When Al4Ga4OsRu3 (space group C2) is calculated with r2SCAN, the shear modulus is 113 GPa and the Young's modulus is 283 GPa.
We ran PBEsol on HfP (space group P-6m2) and found that its shear modulus is 88 GPa and its Young's modulus is 220 GPa.
When Ta3VO8 (space group Cmmm) is calculated with r2SCAN, the magnetic moment is 0.00 μB/atom.
When MoBO3 (space group R-3c) (temperature: 300) is calculated with r²SCAN+U (remark: without scattering by spins), the lattice thermal conductivity in its best direction at 300 K by the Boltzmann equation in r2SCAN+U is 39.19 W/(m K), the mean lattice thermal conductivity with one isotope of each element at 300 K by the Boltzmann equation in r2SCAN+U is 40.67 W/(m K), the lattice thermal conductivity along a at 300 K by the Boltzmann equation in r2SCAN+U is 39.19 W/(m K), the lattice thermal conductivity along b at 300 K by the Boltzmann equation in r2SCAN+U is 39.19 W/(m K) and the lattice thermal conductivity along c at 300 K by the Boltzmann equation in r2SCAN+U is 34.44 W/(m K).
We ran HSE06 on ordered Sn0.25Ge0.25Si0.5 (space group Pna2_1) and found that its lattice thermal conductivity in its best direction at 300 K by the Boltzmann equation in HSE06 is 28.87 W/(m K) and its rise in the lattice thermal conductivity in HSE06 at 300 K with one isotope of each element is 9.5 %.
We ran r2SCAN on In3GeO6 (space group R-3) and found that its resistivity at 300 K of a square wire 8 nm wide in r2SCAN is 59.6 μΩ cm.
When TaTlS3 (space group Pnma) is calculated with r²SCAN+rVV10, the magnetic moment is 0.00 μB/atom.
We ran r2SCAN on Be2PN3 (space group Cmc2_1) (temperature: 300) and found that its lattice thermal conductivity in its best direction at 300 K by the Boltzmann equation in r2SCAN is 134.28 W/(m K), its mean lattice thermal conductivity with one isotope of each element at 300 K by the Boltzmann equation in r2SCAN is 113.27 W/(m K), its share of the heat-carrying phonons' scattering that is by four-phonon collisions at 300 K by the Boltzmann equation in r2SCAN is 2.8 %, its free path beyond which half of the heat is carried at 300 K by the Boltzmann equation in r2SCAN is 132.7 nm, its lattice thermal conductivity along a at 300 K by the Boltzmann equation in r2SCAN is 94.04 W/(m K) and its lattice thermal conductivity along b at 300 K by the Boltzmann equation in r2SCAN is 110.88 W/(m K).